## InAl3AsSb3 in Cm, no. 8, at a pressure of 3 GPa
WC results
calculated energy band gap: 0.52 eV